| Crystal | Space group | System | measured | Functional | Remark | E_form [eV/atom] |
|---|---|---|---|---|---|---|
| ZnCdHg2Te4 | P-42m | - | - | r2SCAN | - | -0.4 |
| ILaPt | P3̄m1 | sheet, 1 layer | - | vdW-DF-cx | - | -1.4 |
| Tl2HgSnTe4 | I-42m | - | - | HSE06 | - | -0.3 |
| Hf3Ru2Ir | P4/mmm | - | - | r2SCAN+SOC | doubtful: it includes the strain energy of another functional's geometry | -0.9 |
| Al₂Sc₃Zn | P4/mmm | - | - | PBEsol | - | -0.5 |
| Co4Cu5 | I4/mmm | - | - | PBEsol | - | 0.1 |
| LaSeO3F | P21/m | - | - | PBEsol | - | -2.4 |
| BaCuAsS4 | I-4 | - | - | HSE06 | - | -0.8 |
| H₆K₂Pd | Fm3̄m | - | - | HSE06 | - | -0.3 |
| K4AuCuAs2 | C2/m | - | - | PBEsol | - | -0.4 |
| NiAg2Cu3Ir | Cm | - | - | BLYP | doubtful: it includes the strain energy of another functional's geometry | 0.3 |
| Ca₃Ga₄Si₂ | C2/m | - | - | PBEsol | - | -0.5 |
| Ti5Ga11 | P4mm | - | - | r2SCAN+D3(BJ) | doubtful: it includes the strain energy of another functional's geometry | -0.5 |
| Nb₂NiS₄SeTe | P1̄ | - | - | PBEsol | doubtful: it includes the strain energy of another functional's geometry | -0.8 |
| BrI₃Mg₂ | Pm | sheet, 1 layer | - | rVV10 | - | -1.4 |
| silver metaborate | I4̄2d | - | - | r2SCAN | - | -1.6 |
| BiSbSc₈Se₆ | Cmmm | - | - | PBEsol | - | -1.4 |
| C₂CuRb | P4/mmm | - | - | PET-OMat-S (machine-learned potential) | - | 0.2 |
| Ba₂NSbZn | P2₁/m | - | - | WC | - | -0.9 |
| MgZnPb6S8 | P-1 | - | - | r2SCAN | doubtful: it includes the strain energy of another functional's geometry | -0.7 |
| Br₂CuLi₄N | Immm | - | - | PET-OMAD-S (machine-learned potential) | - | -1.0 |
| HfMo₂N₃ | P6₃22 | - | - | WC | doubtful: it includes the strain energy of another functional's geometry | -1.2 |
| AgMg₂Ni | P4/mmm | - | - | PBEsol | - | -0.2 |
| MoSi₈W₃ | Cmmm | - | - | PBEsol | - | -0.5 |
| Mg₂O₃S₂Zn₃ | P1 | - | - | PBEsol | - | -1.5 |
| BaHOBr | Pnma | - | - | HSE06 | - | -2.2 |
| SeTe₄Zn₅ | I4̄m2 | - | - | PET-MAD-S 1.6 (machine-learned potential) | - | -0.6 |
| Hf6Zn4InPb | I4/mmm | - | - | r2SCAN | - | -0.2 |
| CoSe | R-3m | - | CoSe (P63/mmc): formation enthalpy = -14.6 kcal/mol (298 K) | r2SCAN+rVV10 | - | -0.1 |
| Cl₃HMn | P1̄ | sheet, 1 layer | - | r2SCAN | not the ground state; doubtful: it includes the strain energy of another functional's geometry | -1.2 |
| SeTeZr₂ | Pmc2₁ | - | - | PBEsol | - | -1.1 |
| AgIn₂Pd₂Sc | I4mm | - | - | vdW-DF-cx | doubtful: it includes the strain energy of another functional's geometry | -0.5 |